Simulation summary

Compound, Space group, System, Theory, Remark, Result, measured
AgAsEu4, Cmmm, -, rVV10, -, atomic volume 31.2 A^3/atom, -
BeHg3S4, P-43m, -, PET-OMAD-S (machine-learned potential), -, atomic volume 21.9 A^3/atom, -
CdHg2Te4Zn, Cm, -, DFT (r2SCAN), -, formation energy -0.37 eV per atom, -
CdHg3S4, R3m, at p = 0.5 GPa, SevenNet-0 (machine-learned potential), without LO-TO splitting, top zone-centre optical mode 274 cm⁻¹, -
PbSe2Te2Zn3, Cmm2, -, PET-OMat-S (machine-learned potential), -, compression modulus 34 GPa, -
F3InZn, Pm-3m, -, vdW-DF-cx, -, formation energy -2.30 eV per atom, -
Be2BrCl5Cs2, Cm, -, DFT (PBEsol), doubtful: two programs disagree under PBEsol, reciprocal of the direction-averaged inverse hole effective mass 4.034 m_0, -
MgZnPbSnS4, P2/m, -1.2% uniaxial strain along [010], DFT (r2SCAN), -, atomic volume 21.1 A^3/atom, -
In3N2PSc6, C2/m, -, SOGGA11, -, density of states within about 0.4 eV of the Fermi energy 0.490 states/eV per atom; enthalpy of mixing ΔH_mix from the R-3m end members Sc2InN and Sc2InP 39.47 meV/atom, -
Hf3InN4, Pm-3m, -, DFT (PBEsol), -, atomic volume 11.8 A^3/atom, -
AuIrPtZr, Pmmm, -, DFT (PBEsol), -, lowest zone-center optical phonon frequency (negative if imaginary) 110.5 cm⁻¹, -
Au2Ga2ScY, P-3m1, -, r2SCAN+SOC, -, density of states within about 0.2 eV of the Fermi energy 0.340 states/eV per atom, -
IrNaSSe, R3m, -, DFT (PBEsol), -, atomic volume 22.8 A^3/atom, -
reidite (O4SiZr), -, -, HISS, -, calculated electronic band gap 6.94 eV, "O4SiZr (body-centred tetragonal, I41/amd): band gap = 6.5 eV (approximate experimental value)"
CrRh4, I4/m, uniaxially strained by +0.5% along [100], AM05+SOC, -, density of states within about 0.2 eV of the Fermi energy 1.134 states/eV per atom; maximum site-projected spin moment 1.929 Bohr magnetons; highest atom-resolved orbital moment mL in absolute value 0.017 Bohr magnetons, -
Ag10HfZr, I4/mmm, -, SCAN+rVV10, -, atomic volume 17.6 A^3/atom, -
Al2TaW, Cmmm, -, DFT (LDA), -, atomic volume 15.4 A^3/atom, -
SSnTe, C2/m, "+1.6% biaxial strain parallel to (100), zero out-of-plane strain", rev-vdW-DF2, -, lowest zone-center optical phonon frequency (negative if imaginary) 51.49 cm⁻¹, -
F, C2/m, at p = 4.5 GPa, rVV10, -, lowest zone-center optical phonon frequency (negative if imaginary) 116.4 cm⁻¹, -
BeCd2Mg2Te5, R3m, -, DFT (r2SCAN), -, lowest zone-center optical phonon frequency (negative if imaginary) 21.67 cm⁻¹; lattice contribution to the thermal conductivity normal to the c axis at 300 K 3.590 W/(m·K), -
RuSeZr, F-43m, keeping the ZrRuTe lattice, SCAN+rVV10, -, density of states within about 0.2 eV of the Fermi energy 0.208 states/eV per atom; Fermi-surface average of vF 2.407 10⁵ m/s, -
CuNi, Pm-3m, -, PET-OMat-S (machine-learned potential), -, atomic volume 11.2 A^3/atom, -
MgCdSi2Sb4, I-4, -, AM05+SOC, doubtful: it includes the strain energy of another functional's geometry, formation energy 0.04 eV per atom, -
CuF6Mn, R-3, keeping the MnAgF6 lattice, DFT (r2SCAN), -, lowest zone-center optical phonon frequency (negative if imaginary) -1344 cm⁻¹, -